First-principles data

Formula & Method & Energy of segregation per defect [eV] & Grain boundary energy per unit area [J/m2] & Volume expansion per unit boundary area [angstrom] \\
\hline
(11-23) GB in Ru with O occupying interstitial site 1 and S substituting for Ru at the expanded site & PET-MAD (a learned potential) & -1.80 & -0.463 & 0.784 \\